{"compound": "hexagonal Mg3PdGa2Al3", "space_group": "P-62m", "method": "GGA-PBEsol", "bulk elastic modulus [GPa]": 69}
{"compound": "triclinic Ag6CdHg2Sn3S6Se6", "space_group": "P1", "method": "PET-OMAD-S (machine-learned potential)", "bulk elastic modulus [GPa]": 51}
{"compound": "hexagonal CaPd2Sn", "space_group": "P63/mmc", "method": "GGA-PBEsol", "bulk elastic modulus [GPa]": 74}
{"compound": "Rh4NiZn", "space_group": "C2/m", "method": "GGA-PBEsol", "bulk elastic modulus [GPa]": 249}
{"compound": "In4GaP2As3", "space_group": "C2", "method": "GGA-PBEsol", "bulk elastic modulus [GPa]": 63}
{"compound": "trigonal Al2BPAs2", "space_group": "P3m1", "method": "r²SCAN", "bulk elastic modulus [GPa]": 88}
{"compound": "Cd2STe", "space_group": "I-42d", "method": "GGA-PBEsol", "bulk elastic modulus [GPa]": 50}
{"compound": "orthorhombic V2IrRh5", "space_group": "Amm2", "method": "r²SCAN", "bulk elastic modulus [GPa]": 290}